| crystal | space group | system | theory | remark | result |
|---|---|---|---|---|---|
| SrAuBiSe$_3$ | P2$_1$/m | neutral missing Bi atom, calculated in a cell of 24 atoms | HSE | - | calculated energy of the lowest unoccupied state relative to the highest occupied state 0.000 eV |
| FeGa$_3$ | P4$_2$/mnm | Re at the Ga position (3-fold site), 1 of 24 replaced | r²SCAN | doubtful | total spin moment per cell 2 Bohr magnetons; largest local magnetic moment (spin contribution) 1.180 Bohr magnetons |
| MnFeB$_8$ | P2/m | - | PBEsol+DMFT | - | highest long-lived on-site d-electron moment in the paramagnetic (PM) phase 0.423 Bohr magnetons; largest instantaneous d-electron local moment 1.782 Bohr magnetons; quasiparticle mass enhancement factor m*/m$_b$ 1.613 |
| In3AlN2P2 | Amm2 | neutral Al vacancy, 32-atom cell | r²SCAN | - | largest displacement of a host atom 0.710 Å |
| V6Cr4MoIn | Immm | - | SevenNet-l3i5 (machine-learned potential) | - | isotropic aggregate V$_S$ 2.692 km/s; elastic Debye temperature θ$_D$ 377.6 K |
| YAuIn | P$\bar{6}$2m | (10$\bar{1}$0) facet, slab thickness = 6.6 Å | GGA-PBEsol | - | electron work function 3.48 eV |
| W$_3$Mo$_2$Ge$_2$Si$_8$ | C2/m | - | r²SCAN | - | min. internuclear distance 2.575 Å |
| Ru$_4$Ir | P$\bar{6}$m2 | Pd at the Ru position (site 1 of 5), 12.5% Pd substitution | GGA-PBEsol | - | average DOS within approximately ±0.4 eV of the Fermi level 0.889 states/eV per atom |
| ScPt$_7$ | Fm$\bar{3}$m | neutral interstitial O, calculated in a cell of 32 atoms | r²SCAN | - | average DOS within approximately ±0.4 eV of the Fermi level 0.856 states/eV per atom |
| TiMo$_4$S$_8$Se$_2$ | Cm | - | r2SCAN+D3(BJ) | - | formation energy per atom -1.05 eV atom⁻¹ |
| Ni2CuIn2 | P-3m1 | (10-10) surface, 7.1 Å film | r²SCAN | doubtful | average DOS within approximately ±0.2 eV of the Fermi level 0.542 states/eV per atom |
| wolframite-type iron(II) molybdate (110) | - | 7.1 Å film | r²SCAN | doubtful: it includes the strain energy of another functional's geometry | E$_{surf}$ 1.54 J m⁻² |
| PdNi$_4$ | I4/m | (110) facet, slab thickness = 12.0 Å | GGA-PBEsol | - | electron work function 4.57 eV |
| La$_4$PtPd$_3$ | Pmm2 | neutral missing La atom (next to 3 Pd and 4 Pt), calculated in a cell of 32 atoms | SOGGA11 | - | average DOS within approximately ±0.4 eV of the Fermi level 0.742 states/eV per atom |
| SrAuP | P63/mmc | Pb substituting for Au, 1 in 8 | HSE | doubtful: it includes the strain energy of another functional's geometry | substitutional energy 2.40 eV |
| HfMnAu4 | P4/mmm | (101) surface, 9.6 Å film | MS-B86bl | - | magnetic moment per atom 0.72 μB/atom |